Q: What does r2SCAN+SOC give for tetragonal Ba3BN3 in P4/mmm, #123?
A: The valence-band spin splitting is 0.00 meV, the valence-band spin-splitting coefficient α is 0.00 eV Å, the spin-orbit-induced spin splitting in the conduction band is 0.00 meV and the spin-splitting strength α in the conduction band is 0.00 eV Å.

Q: What does r2SCAN+SOC give for tetragonal Ag2HfF6 in P4_2/mnm, #136?
A: The valence-band spin splitting is 0.00 meV, the valence-band spin-splitting coefficient α is 0.00 eV Å, the spin-orbit-induced spin splitting in the conduction band is 0.00 meV and the spin-splitting strength α in the conduction band is 0.00 eV Å.

Q: What does r2SCAN+SOC give for monoclinic Li3FeH7 in Cm, #8?
A: The valence-band spin splitting is 0.00 meV, the spin-orbit-induced spin splitting in the conduction band is 0.00 meV and the spin-splitting strength α in the conduction band is 0.05 eV Å.

Q: What does r2SCAN+SOC give for cubic Fr2KInCl6 in Fm-3m, #225?
A: The valence-band spin splitting is 0.00 meV, the valence-band spin-splitting coefficient α is 0.00 eV Å, the spin-orbit-induced spin splitting in the conduction band is 0.00 meV and the spin-splitting strength α in the conduction band is 0.00 eV Å.

Q: What does r2SCAN+SOC give for orthorhombic C12H13ClN2O in Pmn2_1, #31?
A: The valence-band spin splitting is 0.00 meV and the spin-orbit-induced spin splitting in the conduction band is 0.00 meV.

Task: estimate the r2SCAN+SOC result for Rb4SiSe4 in P42/nmc.
Answer: valence-band spin splitting 0.00 meV, valence-band spin-splitting coefficient α 0.00 eV Å, spin-orbit-induced spin splitting in the conduction band 0.00 meV and spin-splitting strength α in the conduction band 0.00 eV Å

Q: What does r2SCAN+SOC give for orthorhombic FrCeCuS3 in Cmcm, #63?
A: The valence-band spin splitting is 0.00 meV, the valence-band spin-splitting coefficient α is 0.00 eV Å, the spin-orbit-induced spin splitting in the conduction band is 0.00 meV and the spin-splitting strength α in the conduction band is 0.00 eV Å.

Task: estimate the r2SCAN+SOC result for monoclinic CdF4 in C2/m, #12.
Answer: valence-band spin splitting 0.00 meV, valence-band spin-splitting coefficient α 0.00 eV Å, spin-orbit-induced spin splitting in the conduction band 0.00 meV and spin-splitting strength α in the conduction band 0.00 eV Å

Q: What does r2SCAN+SOC give for CuAu-ordered Ga2SbAs in P-4m2, #115?
A: The valence-band spin splitting is 0.00 meV, the valence-band spin-splitting coefficient α is 0.08 eV Å, the spin-orbit-induced spin splitting in the conduction band is 0.00 meV and the spin-splitting strength α in the conduction band is 0.07 eV Å.

Task: estimate the r2SCAN+SOC result for Cs11Tl6Cl29 in C2/m.
Answer: valence-band spin splitting 0.00 meV, valence-band spin-splitting coefficient α 0.00 eV Å, spin-orbit-induced spin splitting in the conduction band 0.00 meV and spin-splitting strength α in the conduction band 0.00 eV Å

Q: What does r2SCAN+SOC give for triclinic Ag2C2O5 in P1, #1?
A: The valence-band spin splitting is 15 meV and the spin-orbit-induced spin splitting in the conduction band is 0.00 meV.

Task: estimate the r2SCAN+SOC result for AsTeBr in P3m1.
Answer: valence-band spin splitting 200 meV, spin-orbit-induced spin splitting in the conduction band 52 meV and spin-splitting strength α in the conduction band 1.1 eV Å